Calculated properties

| formula | space group | case | theory | remark | CBM effective mass [mₑ] | observed |
|---|---|---|---|---|---|---|
| Mg3Zn3SeTe5 | P3m1 | - | r²SCAN | - | 0.24 | - |
| germanium carbide (GeC) | P3m1, trigonal | at 2 GPa | DFT-LDA | - | 0.48 | - |
| LiFeBr2I2 | C2, monoclinic | - | r²SCAN | - | 4.90 | - |
| CsRbCdFeH6 | P3m1 | - | N12-SX | - | 1.05 | - |
| Ba2Lu2O5 | P4/mmm | - | SOGGA | - | 0.66 | - |
| CuZnHgBSe4 | I-4, tetragonal | +1% uniaxial strain along [100], other dimensions held | r²SCAN | - | 0.08 | - |
| distrontium stannate (Sr2SnO4) | P21/c, monoclinic | +1.6% uniaxial strain along [010], other dimensions held | GGA-PBEsol | - | 0.38 | - |
| SnGeSe2 | Pmn21 | +1% uniaxial strain along [100] | r²SCAN | doubtful | 0.31 | - |
| H6VO3F3 | R3m, rhombohedral | at 1.5 GPa | GGA-PBEsol | doubtful: the gap is so narrow that the bands may be inverted | 7.17 | - |
| fcc argon | Fm-3m, cubic | - | r2SCAN+D3(BJ) | - | 0.57 | electron mass = 0.45 m_e (solid, from Wannier series of methyl iodide impurity, impurity absorption spectra) |
| Ga2Se2Te | I41md | -1.5% biaxial strain in the (001) plane | DFT-LDA | - | 0.31 | - |
| HfZrPtS6 | Cm, monoclinic | - | r²SCAN | - | 1.31 | - |